Simulation summary

PET-OMat-S (machine-learned potential) run on PdIrFe₂ in P4/mmm, biaxially strained by +1.6% in the (001) plane, cell otherwise fixed finished: elastic strain energy = 6.825 meV/atom, average in-plane stress (tensile positive) = 4.970 GPa
PET-MAD-S 1.6 (machine-learned potential) run on Al₃NPSb in Cm, uniaxially strained by +1.5% along [100], zero transverse strain finished: elastic strain energy = 2.438 meV/atom, uniaxial stress (tension positive) = 2.785 GPa
SevenNet-0 (machine-learned potential) run on W₃CrC₂N₂ in Fmm2, -1.2% equibiaxial strain in (001) finished: elastic strain energy = 4.816 meV/atom, average in-plane stress (tensile positive) = -6.498 GPa
PBEsol run on NbLaBa₂O₆ in C2/m, -1% equibiaxial strain in (001) finished: elastic strain energy = 1.899 meV/atom, average in-plane stress (tensile positive) = -1.774 GPa
AM05 run on Sb₆STe₈, sheet, isotropic in-plane strain of +0.8% finished: elastic strain energy = 0.957 meV/atom, average in-plane stress (tensile positive) = 0.610 N/m
GFN1-xTB (tight binding) run on Al₂GaAs₃ in I4̄m2, +1% axial strain in the [001] direction finished: elastic strain energy = 0.359 meV/atom, uniaxial stress (tension positive) = 0.507 GPa
MACE-MPA-0 (machine-learned potential) run on KF in Fm-3m, +1.6% biaxial strain in the (001) plane finished: elastic strain energy = 2.107 meV/atom, average in-plane stress (tensile positive) = 1.016 GPa
EAM (force field) run on CuAl in P6̄m2, -2% axial strain in the [11̄00] direction finished: elastic strain energy = 2.222 meV/atom, uniaxial stress (tension positive) = -2.887 GPa
PET-OMAD-S (machine-learned potential) run on cubic cesium antimonide in Fm3̄m, -2.4% axial strain in the [110] direction finished: elastic strain energy = -1.335 meV/atom, uniaxial stress (tension positive) = -0.034 GPa
MACE-MPA-0 (machine-learned potential) run on CrMo₂Sc in P2/m, -2% equibiaxial strain in (100) finished: elastic strain energy = 9.491 meV/atom, average in-plane stress (tensile positive) = -4.886 GPa
EAM (force field) run on AlAg in P6̄m2, +2.4% equibiaxial strain in (0001) (remark: doubtful: it relaxed to a cell whose proportions differ from the given one's by over 8%) finished: elastic strain energy = 10.65 meV/atom, average in-plane stress (tensile positive) = 3.813 GPa
PET-OMAD-S (machine-learned potential) run on GaHg in P213, -1% uniaxial strain along [001] finished: elastic strain energy = -4.164 meV/atom, uniaxial stress (tension positive) = 1.392 GPa
LDA run on ordered Ga₀.₇₅Al₀.₂₅As in Cm, -3% equibiaxial strain in (010) (remark: doubtful) finished: elastic strain energy = 20.03 meV/atom
PBEsol run on spinel Ti₂MgO₄, biaxially strained by +2% in the (001) plane, cell otherwise fixed (remark: doubtful) finished: elastic strain energy = 9.561 meV/atom, average in-plane stress (tensile positive) = 7.347 GPa
PET-MAD-S 1.6 (machine-learned potential) run on NiTi₃Si₄ in Pm, biaxially strained by +2.25% in the (001) plane, cell otherwise fixed finished: elastic strain energy = 14.93 meV/atom, average in-plane stress (tensile positive) = 7.091 GPa
SevenNet-0 (machine-learned potential) run on Sc6InN7 in R-3m, +1% biaxial strain in the (0001) plane finished: elastic strain energy = 2.640 meV/atom, average in-plane stress (tensile positive) = 3.603 GPa
SevenNet-0+D3(BJ) (machine-learned potential) run on Sn₃SSe₅ in P3m1, +2% equibiaxial strain in (0001) finished: elastic strain energy = 5.656 meV/atom, average in-plane stress (tensile positive) = 1.831 GPa
CHGNet 0.3.0 (machine-learned potential) run on zirconia (ZrO₂) in Pca2₁, -1.5% equibiaxial strain in (001) finished: elastic strain energy = 5.112 meV/atom, average in-plane stress (tensile positive) = -4.846 GPa
MACE-MPA-0 (machine-learned potential) run on GaIn₂ScO₆ in R3, -1% equibiaxial strain in (0001) finished: elastic strain energy = 2.512 meV/atom, average in-plane stress (tensile positive) = -3.343 GPa
SevenNet-0 (machine-learned potential) run on ordered LiCd₀.₅Zn₀.₅F₃ in R3, uniaxially strained by +2.4% along [112̄0], zero transverse strain finished: elastic strain energy = 2.028 meV/atom, uniaxial stress (tension positive) = 2.236 GPa
CHGNet 0.3.0 (machine-learned potential) run on zirconium nitride (ZrN) in P6₃/mmc, +0.75% axial strain in the [112̄0] direction finished: elastic strain energy = 0.339 meV/atom, uniaxial stress (tension positive) = 1.180 GPa
LDA run on ordered Ti₀.₅Zr₀.₅S₂ in P3̄m1, -1.2% equibiaxial strain in (0001) finished: elastic strain energy = 3.224 meV/atom, average in-plane stress (tensile positive) = -2.291 GPa
rev-vdW-DF2 run on Mo4S5SeTe2 in Cm, -0.75% biaxial strain in the (100) plane finished: elastic strain energy = 1.598 meV/atom, average in-plane stress (tensile positive) = -1.633 GPa
PET-OMAD-S (machine-learned potential) run on ordered PdGe₀.₅Si₀.₅ in P2₁, +0.8% equibiaxial strain in (001) finished: elastic strain energy = 0.754 meV/atom, average in-plane stress (tensile positive) = 1.099 GPa
PET-OMat-S (machine-learned potential) run on α-manganese telluride, -1.5% axial strain in the [0001] direction (remark: doubtful: it relaxed to a cell whose proportions differ from the given one's by over 8%) finished: elastic strain energy = 0.782 meV/atom, uniaxial stress (tension positive) = -0.803 GPa
PBEsol run on Cd₆S₃SeTe₂ in P3m1, biaxially strained by +3% in the (112̄0) plane, cell otherwise fixed finished: elastic strain energy = 18.36 meV/atom, average in-plane stress (tensile positive) = 3.306 GPa
MACE-MPA-0 (machine-learned potential) run on Ag₂SiTeO₆ in R3, +2.4% equibiaxial strain in (0001) finished: elastic strain energy = 12.05 meV/atom, average in-plane stress (tensile positive) = 6.183 GPa
PBE run on tin telluride (SnTe), sheet, uniaxially strained in-plane by +1.5%, normal to a shortest lattice vector, remaining dimensions unchanged finished: elastic strain energy = 1.330 meV/atom, 2D uniaxial stress σ (positive in tension) = 0.629 N/m
PBE+D3(BJ) run on CuAu-I ordered InGaAs2 in P-4m2, +1.5% biaxial strain in the (001) plane finished: elastic strain energy = 3.206 meV/atom, average in-plane stress (tensile positive) = 1.224 GPa
MEAM (force field) run on PdCo in P3m1, -1% equibiaxial strain in (112̄0) finished: elastic strain energy = 2.745 meV/atom, average in-plane stress (tensile positive) = -3.359 GPa
PET-OMat-S+D3(BJ) (machine-learned potential) run on SnZrS₃Se in P3m1, uniaxially strained by +1.5% along [11̄00], zero transverse strain finished: elastic strain energy = 1.938 meV/atom, uniaxial stress (tension positive) = 1.801 GPa
MACE-MPA-0 (machine-learned potential) run on monoclinic copper(II) fluoride in P2₁/c, -3% axial strain in the [001] direction (remark: not the ground state) finished: elastic strain energy = 2.735 meV/atom, uniaxial stress (tension positive) = -2.385 GPa